We ran PET-OMAD-S (machine-learned potential) on SnGeSi₄N₈ (space group Pm, No. 6) and found that its elastic Debye temperature is 628.0 K.
When SiSn (space group Fm-3m, No. 225) is calculated with PET-OMAD-S (machine-learned potential), the elastic Debye temperature is 269.7 K.
When In₃PAs₂ (space group Imm2, No. 44) is calculated with GFN1-xTB (tight binding), the elastic Debye temperature is 201.7 K.
When ZnCrTe₂ (space group Pmmm, No. 47) is calculated with MACE-MPA-0 (machine-learned potential) (remark: not the ground state), the elastic Debye temperature is 240.6 K.
When CdMg₅Te₆ (space group C2, No. 5) is calculated with LDA, the elastic Debye temperature is 250.5 K.
When Na₂MgF₄ (space group I4/mmm, No. 139) is calculated with PBE+D3(BJ), the elastic Debye temperature is 492.1 K.
We ran r2SCAN on wurtzite GaN (space group P6₃mc, No. 186) and found that its elastic Debye temperature is 632.1 K. In the lab, it shows a Debye temperature of 600 K (wurtzite).
When HfWC₂ (space group P4/mmm, No. 123) is calculated with PBE, the elastic Debye temperature is 551.7 K.
We ran PBE on TiSiC2 (space group P-4m2) and found that its elastic Debye temperature is 616.1 K.
When Ru₂FeSn (space group Fm-3m, No. 225) is calculated with r2SCAN, the elastic Debye temperature is 418.6 K.
When TaIrCo₂ (space group P4/mmm, No. 123) is calculated with PBEsol, the elastic Debye temperature is 455.3 K.
When ZrGe₂Si₃N₈ (space group C2, No. 5) is calculated with PBEsol, the elastic Debye temperature is 650.0 K.
When In₂Ga₃P₅ (space group C2, No. 5) is calculated with GFN1-xTB (tight binding), the elastic Debye temperature is 334.1 K.
When ScSi₂TaO₈ (space group I-4m2, No. 119) is calculated with LDA, the elastic Debye temperature is 697.4 K.
When L12 Pd₃Mn is calculated with PBE, the elastic Debye temperature is 319.5 K.
When Zr₂N₂O (space group I4/mmm, No. 139) is calculated with PBEsol, the elastic Debye temperature is 388.8 K.
When GaCu2Zn (space group P4/mmm) is calculated with PBE, the elastic Debye temperature is 255.6 K.
When AlB₄P₅ (space group Cm, No. 8) is calculated with PET-OMAD-S (machine-learned potential) (remark: doubtful: the cell isn't fully relaxed), the elastic Debye temperature is 843.4 K.
We ran LDA on In2GaSb2As (space group Imm2) (remark: doubtful) and found that its elastic Debye temperature is 226.6 K.
When AgAl (space group R-3m, No. 166) is calculated with LDA, the elastic Debye temperature is 288.3 K.
We ran PBE on Al2PSb (space group P-4m2) and found that its elastic Debye temperature is 367.8 K.
We ran PBE on BiIn₂GaO₆ (space group R3, No. 146) and found that its elastic Debye temperature is 370.2 K.
We ran PET-OMAD-S (machine-learned potential) on Ga₂AlAs₃ (space group I-4m2, No. 119) and found that its elastic Debye temperature is 324.6 K.
We ran PBE on RbGaF₄ (space group I-4m2, No. 119) and found that its elastic Debye temperature is 170.8 K.
When marcasite-type RuAs2 (space group Pnnm) is calculated with PBE, the elastic Debye temperature is 461.9 K.
We ran PBEsol on MnSe (space group P6₃/mmc, No. 194) and found that its elastic Debye temperature is 295.4 K. In the lab, MnSe (cubic, Fm-3m) shows a Debye temperature of 360 K.
When Be₃MgS₃Se (space group R3m, No. 160) is calculated with PBEsol, the elastic Debye temperature is 472.4 K.
We ran SevenNet-l3i5 (machine-learned potential) on InGa₃Al₂P₆ (space group Pm, No. 6) and found that its elastic Debye temperature is 390.1 K.
When Sc₂InAlN₄ (space group P2/m, No. 10) is calculated with PBEsol, the elastic Debye temperature is 724.5 K.
We ran r2SCAN on wurtzite InP (space group P6₃mc, No. 186) and found that its elastic Debye temperature is 301.7 K. As measured, InP (zincblende, F-43m) has a Debye temperature of 321 K (300 K).
We ran GFN1-xTB (tight binding) on Si5CGe4 (space group Imm2) and found that its elastic Debye temperature is 421.0 K.
When PbSi₅N₈ (space group I-4, No. 82) is calculated with GFN1-xTB (tight binding), the elastic Debye temperature is 612.8 K.